HgSTe3Zn3 (P3m1), point defect Zn_Te^0 (next to 4 Zn), 32-atom supercell, referenced to the pure elements
functional: r2SCAN+SOC
remark: doubtful: it includes the strain energy of another functional's geometry
energy of formation: 3.44 eV